DFT results

At the PBEsol+D3 level, a neutral Ga vacancy defect (Vac_{Ga}) (site 1 of 2) in GaAl2As3 (Pm) (relative to the pure elements, supercell of 24 atoms) (remark: doubtful: it includes the strain energy of another functional's geometry) shows a formation energy E_f of 3.56 eV. According to r2SCAN meta-GGA, a neutral Ge-on-Sn antisite (next to 1 Ge and 3 Sn) in Sn3Ge7Si2 (P3m1) (36-atom cell, from the pure elements) has a formation energy E_f of -0.39 eV.